[Stillinger-Weber (force field)] Zn5STe4 in R3m, sheared by +1.12% between the [11-20] and [0001] axes (remark: without LO-TO splitting): highest Γ-point phonon frequency = 399 1/cm
[r²SCAN] TeO3 in R-3c, +1.2% biaxial strain in the (0001) plane: calculated E_g (direct) = 1.907 eV